| crystal | case | theory | remark | result |
|---|---|---|---|---|
| an O vacancy near the interface of nitrided SiO2 on the polar faces of 4H-SiC | 1.5 Å into the amorphous SiO2 from interface 2, the C face, (000-1), of 4H-SiC against nitrided SiO2, at a site bonded to 2 Si, Fermi level at the VBM of 4H-SiC, against O2 molecules | DFT (r2SCAN) | one site in one model; not checked against measurements | ΔH$_f$ (q = +2) 5.45 eV; ΔH$_f$ (q = +1) 5.70 eV; ΔH$_f$ (q = 0) 5.87 eV |
| the aqueous equilibrium [SbCl3(OH)]⁻ + Cl⁻ + H⁺ ⇌ [SbCl4(H2O)]⁻ | - | PBE0-D3(BJ)/SMD//B3LYP-D4 with 12 explicit outer waters | not checked against measurements, and ωB97M-V/SMD's mean absolute error on binding constants is 1.8 log units | logarithmic equilibrium constant log K at 25 °C -3.7 |
| Ru(0001) with adsorbed CH$_3$I | - | r²SCAN+rVV10//rev-vdW-DF2 | the same calculation in rev-vdW-DF2 missed its lab check on binding energies | adsorption free energy in the harmonic approximation at 200 °C and 10 Pa -0.37 eV; adsorption free energy in the harmonic approximation at 300 °C and 10 Pa -0.15 eV; adsorption free energy in the harmonic approximation at 400 °C and 10 Pa 0.07 eV |
| Bi:HfO$_2$ in the non-polar Pbcn phase, with Bi on 6.25% of cation sites and compensating V_O on 1.56% of O sites | stress-free, one quasi-random Hf30Bi2O63 cell | r²SCAN+rVV10 | not checked against measurements | min(a$_{pc}$, b$_{pc}$, c$_{pc}$) 4.966 Å; intermediate pseudocubic lattice parameter 5.192 Å; longest pseudocubic lattice constant 5.635 Å |
| gaseous Hf(C8H13O3)2(OiPr)2 (C8H13O3 has SMILES CC([O-])=CC(=O)OC(C)(C)C) | from the crystal with space group C2/c, 2 formula units per primitive cell | rev-vdW-DF2 | - | electric dipole moment 3.87 D; lowest harmonic frequency ω$_{min}$ 11 cm^-1; average Hf–O bond length 2.079 Å |
| Na substituting for Ta in amorphous TaN | mean over sites | PBEsol on r²SCAN geometries | not checked against measurements; a learned potential made the glass; only 1 site gave a value; sites were chosen for an easy hop of the host's atom | E$_{bind}$ to an adjacent Ta vacancy (> 0 for attraction) 0.10 eV; jump barrier into an adjacent tantalum vacancy 0.15 eV; activation energy of the vacancy hop relative to that of Ta itself (difference in barriers minus vacancy binding) -1.23 eV |
| wurtzite GaN with Ca on 16.7% of the cation sites and Hf on 16.7% of the cation sites | (0001) film at +2% biaxial strain, one quasi-random Ga32Ca8Hf8N48 cell, single domain | DFT-LDA | the same calculation in r2SCAN+rVV10 missed its lab check | d$_{33}$,eff of a clamped film along the film normal 11.06 pm/V |
| a-TiO$_2$ with an OH site density of 4.1 sites/nm² | reaction O-H* + Ti(NMe2)4 → O-Ti(NMe2)3* + HNMe2 (Ti(NMe2)4 = tetrakis(dimethylamido)titanium) at a full inhibitor layer of bis(dimethylamino)dimethylsilane (bound by SiMe2(NMe2)2 + H* → SiC4H12N* + C2H7N; 2.0 per nm²), 1.46 nm² cell, gas at 10 Pa | transition-state theory on HSE06-D3(BJ)//r²SCAN+rVV10 | not checked against measurements; one patch of a glass that a learned potential made; with estimated vibrations | Arrhenius parameter E$_a$ for the rate constant from the adsorbed state at 250 °C 0.63 eV; log k (base 10, k in s⁻¹) for the surface reaction from the adsorbed state at 250 °C 2.8; common logarithm of the rate coefficient for the reverse process (per second) at 250 °C 10.6; base-10 logarithm of the reactive sticking coefficient, 250 °C -7.6 |
| an O vacancy with added N near the interface of amorphous Al2O3 on amorphous InGaZnO4 | 0.4 Å into the amorphous Al2O3 from interface 2 | DFT (r2SCAN) | one site in one model; includes a wider rearrangement of the stack; an unsure charge correction; a lower structure may be missing; not checked against measurements | energy required to remove the N atom to a free neutral atom at fixed defect charge +2 2.25 eV; dissociation energy for release of a free N atom, E$_F$ = E$_{VBM}$ of a-InGaZnO$_4$ 4.04 eV; nitrogen binding energy (positive when bound, relative to the free atom) for a midgap Fermi level in amorphous InGaZnO$_4$ 2.53 eV; binding energy E$_b$ referenced to an isolated N atom, positive for a bound state, for the Fermi level at the conduction band minimum of amorphous InGaZnO$_4$ 3.74 eV |
| Ga$_2$O$_3$ with an amorphous structure | Ga atom (bonded to 5 O at 1.86 to 2.08 Å), defect-free, quenched sample 4 | DFT (r2SCAN) | such values missed their lab check; a learned potential made the glass | NQCC C_Q for Ga-71 7.0 MHz; η (EFG) 0.86 |
| interstitial Na in p-OSG (SiCOH), CH3/Si = 2/3 | charge +1, Fermi level at mid-gap, mean over cells' lowest sites | PBEsol on r²SCAN geometries | not checked against measurements; the glass is a bond-switching model | E$_{sol}$ (ref. bulk Na) -1.17 eV; formation energy with μ_Na set to the energy of an isolated Na atom -2.32 eV |
| the gas-phase reaction SeH(iPr) → SeH2 + propene | - | ωB97M-V//PBE0-D3(BJ) | not checked against measurements | reaction enthalpy change, ΔH$_{rxn}$ (298 K) 80.7 kJ mol⁻¹; reaction Gibbs energy, Δ$_r$G, at T = 298 K and p = 1 bar 36 kJ mol⁻¹; reaction Gibbs energy, Δ$_r$G, at T = 500 K and p = 1 bar 5 kJ mol⁻¹; reaction Gibbs energy, Δ$_r$G, at T = 700 K and p = 1 bar -25 kJ mol⁻¹ |
| fluorinated m-ZrO$_2$(-111), F areal density 18.0 × 10¹⁴ cm⁻² | reaction ZrI3* + F* + HI(g) → ZrI4* + HF(g) at a top Zr atom (originally bonded to already come out onto the surface, 6.4 Å from its site, and has 6 F), in a rebuilt form of the surface, 1.33 nm² cell | HSE06-D3(BJ)//r²SCAN+rVV10 | not checked against measurements; a state may be metastable; includes a rearrangement of the surface; the surface has many rebuilt forms, and lower ones may exist; the surface is metastable, as it has a lower form | reaction energy of the ligand's uptake 0.18 eV |
| an extra Mo atom in amorphous Si4O5N2 | charge +1, Fermi level at mid-gap, mean over cells' lowest sites | HSE06 on r²SCAN geometries | not checked against measurements; a learned potential made the glass | formation energy with μ_Mo set to the energy of an isolated Mo atom -1.93 eV |
| gaseous Ru(CO)3(py)⁺ | doublet, cation of: tricarbonyl(pyridine)ruthenium | ωB97X-D3(BJ) | - | vibrational zero-point energy 3.193 eV |
| SiO2 on Ge(001) | Ge atom (bonded to 2 O at 1.76 to 1.78 Å and 2 Ge at 2.47 Å; 0.6 Å into the Ge from the interface) in a stack | HSE06 ΔSCF | atoms' shifts narrowly missed their lab check; one small model of the interface | Ge 2p core-electron binding energy shift (ΔCEBE), with the average inside the germanium set to zero 0.91 eV |